Simulation summary

1. HoCoSn (space group Pnma, #62): r2SCAN meta-GGA ratio of the second-greatest to the greatest of the three principal plasma energies 0.96, share of sunlight that a flat surface absorbs 52 %, transmittance of daylight through a film 10 nm thick 31 %, plasmonic quality −ε1/ε2 at 250 nm 0.124, reflectance at 250 nm 43 %, contrast of the reflectance between polarisations at 250 nm 8 points
2. FeB-type hafnium monosilicide (space group Pnma, #62): r²SCAN+rVV10 ratio of the second-greatest to the greatest of the three principal plasma energies 0.96, share of sunlight that a flat surface absorbs 45 %, transmittance of daylight through a film 10 nm thick 26 %, plasmonic quality −ε1/ε2 at 633 nm 0.00, reflectance at 633 nm 54 %, contrast of the reflectance between polarisations at 633 nm 0 points
3. SrBiSb (space group P21/m, #11): r²SCAN+rVV10 ratio of the second-greatest to the greatest of the three principal plasma energies 0.92, share of sunlight that a flat surface absorbs 45 %, transmittance of daylight through a film 10 nm thick 27 %, plasmonic quality −ε1/ε2 at 1064 nm 0.00, reflectance at 1064 nm 56 %, contrast of the reflectance between polarisations at 1064 nm 16 points
4. Ti5CuBi3 (space group P63/mcm, #193): r2SCAN meta-GGA ratio of the second-greatest to the greatest of the three principal plasma energies 0.68, share of sunlight that a flat surface absorbs 47 %, transmittance of daylight through a film 10 nm thick 28 %, plasmonic quality −ε1/ε2 at 633 nm 0.00, reflectance at 633 nm 50 %, contrast of the reflectance between polarisations at 633 nm 2 points
5. Au2InGa (space group Pmmn, #59): r2SCAN meta-GGA ratio of the second-greatest to the greatest of the three principal plasma energies 0.93, share of sunlight that a flat surface absorbs 22 %, transmittance of daylight through a film 10 nm thick 17 %, plasmonic quality −ε1/ε2 at 633 nm 0.76, reflectance at 633 nm 76 %, contrast of the reflectance between polarisations at 633 nm 11 points
6. rhombohedral silver antimony ditelluride: r²SCAN+rVV10 ratio of the second-greatest to the greatest of the three principal plasma energies 1, share of sunlight that a flat surface absorbs 33 %, transmittance of daylight through a film 200 nm thick 0.00 %, plasmonic quality −ε1/ε2 at 555 nm 0.43, reflectance at 555 nm 76 %, contrast of the reflectance between polarisations at 555 nm 1 points
7. rock-salt scandium monobismuthide: r2SCAN meta-GGA ratio of the second-greatest to the greatest of the three principal plasma energies 1, share of sunlight that a flat surface absorbs 53 %, transmittance of daylight through a film 10 nm thick 25 %, plasmonic quality −ε1/ε2 at 532 nm 0.00, reflectance at 532 nm 47 %, contrast of the reflectance between polarisations at 532 nm 0 points
8. chalcopyrite CdSnSb2, wavelength: 555, thickness: 200: DFT (PBEsol) (remark: only rough, in a semimetal) ratio of the second-greatest to the greatest of the three principal plasma energies 0.91
9. Ca5CuPb3 (space group P63/mcm, #193): r2SCAN meta-GGA ratio of the second-greatest to the greatest of the three principal plasma energies 0.46, share of sunlight that a flat surface absorbs 46 %, transmittance of daylight through a film 200 nm thick 0.00 %, plasmonic quality −ε1/ε2 at 555 nm 0.28, reflectance at 555 nm 57 %, contrast of the reflectance between polarisations at 555 nm 14 points
10. Pd3Se2 (space group R32, #155): r²SCAN+rVV10 ratio of the second-greatest to the greatest of the three principal plasma energies 0.98, share of sunlight that a flat surface absorbs 39 %, transmittance of daylight through a film 10 nm thick 30 %, plasmonic quality −ε1/ε2 at 633 nm 0.31, reflectance at 633 nm 57 %, contrast of the reflectance between polarisations at 633 nm 14 points
11. MnFe2Co3 (space group P4/mmm, #123): r2SCAN meta-GGA ratio of the second-greatest to the greatest of the three principal plasma energies 0.94, share of sunlight that a flat surface absorbs 42 %, transmittance of daylight through a film 10 nm thick 20 %, plasmonic quality −ε1/ε2 at 633 nm 0.00, reflectance at 633 nm 55 %, contrast of the reflectance between polarisations at 633 nm 0 points
12. Sc2AgSi2 (space group P4/mbm, #127): r²SCAN+rVV10 ratio of the second-greatest to the greatest of the three principal plasma energies 1, share of sunlight that a flat surface absorbs 49 %, transmittance of daylight through a film 10 nm thick 28 %, plasmonic quality −ε1/ε2 at 633 nm 0.00, reflectance at 633 nm 47 %, contrast of the reflectance between polarisations at 633 nm 17 points
13. Sc3Fe (space group Cmcm, #63): r2SCAN meta-GGA ratio of the second-greatest to the greatest of the three principal plasma energies 0.83, share of sunlight that a flat surface absorbs 43 %, transmittance of daylight through a film 200 nm thick 0.00 %, plasmonic quality −ε1/ε2 at 555 nm 0.15, reflectance at 555 nm 55 %, contrast of the reflectance between polarisations at 555 nm 7 points
14. Mn4Fe2Ga3 (space group P-3m1): r2SCAN meta-GGA ratio of the second-greatest to the greatest of the three principal plasma energies 1, share of sunlight that a flat surface absorbs 42 %, transmittance of daylight through a film 10 nm thick 30 %, plasmonic quality −ε1/ε2 at 800 nm 0.209, reflectance at 800 nm 56 %, contrast of the reflectance between polarisations at 800 nm 10 points
15. tetragonal Ruddlesden–Popper La-4310: r2SCAN meta-GGA ratio of the second-greatest to the greatest of the three principal plasma energies 1, share of sunlight that a flat surface absorbs 75 %, transmittance of daylight through a film 10 nm thick 71 %, plasmonic quality −ε1/ε2 at 633 nm 0.00, reflectance at 633 nm 13 %, contrast of the reflectance between polarisations at 633 nm 10 points
16. Dy2Ni2In (space group P4/mbm, #127): r²SCAN+rVV10 ratio of the second-greatest to the greatest of the three principal plasma energies 0.80, share of sunlight that a flat surface absorbs 38 %, transmittance of daylight through a film 200 nm thick 0.00 %, plasmonic quality −ε1/ε2 at 555 nm 0.25, reflectance at 555 nm 56 %, contrast of the reflectance between polarisations at 555 nm 2 points